{"formula": "baddeleyite-type HfO2", "case": "Mg(Hf), charge -2", "xc": "r2SCAN", "distance between Mg and its nearest O neighbour [Å]": 2.02, "Mg–O stretching force constant for the nearest O atom [eV/Å²]": 3.4, "interatomic distance r_Mg–O (2nd nearest O) [Å]": 2.07, "k_stretch(Mg–O) for the 2nd closest O atom to Mg [eV/Å²]": 1.9, "3rd shortest Mg–O interatomic distance [Å]": 2.14, "spring constant for stretching between magnesium and the 3rd closest oxygen atom [eV/Å²]": 0.6}
{"formula": "amorphous InGaZnO4 of low density (4.75 g/cm³)", "case": "In atom (bonded to 5 O; to 6 O without the defect; 3.07 Å from the defect) at an O vacancy (charge 0; the missing O was bonded to 2 In and 1 Ga; nearest metals In at 1.5 Å, Ga at 1.9 Å, Zn at 3.0 Å, In at 3.1 Å and Ga at 3.4 Å)", "xc": "LAK on r2SCAN geometries", "remark": "such values missed their lab check, which had only other elements; a learned potential made the glass; includes a lasting rearrangement of the glass", "¹¹⁵In NQCC (C_Q) [MHz]": 250}